DFT results

We ran PET-MAD-S 1.6+D3(BJ) (machine-learned potential) on orthorhombic ordered In0.5Ga0.5P0.5As0.5 (Pmn2_1) (-1% biaxial strain in the (001) plane) and found that its volume is 23.6 Å³/atom.

We ran HSE06@PBE on monoclinic Bi3SbSe3Te3 (Cm) (+1% biaxial strain in the (001) plane) and found that its calculated band gap is 0.89 eV.

We ran optB88-vdW on orthorhombic Ag2PbGeTe4 (Ama2) (-2.4% biaxial strain in the (001) plane) and found that its hole mass (harmonic mean over directions) is 0.213 m_e.

We ran GGA-PBE on rhombohedral Fe3AsO7 (R3m) (remark: doubtful: the gap is so narrow that the bands may be crossed or inverted) and found that its calculated band gap is 0.07 eV.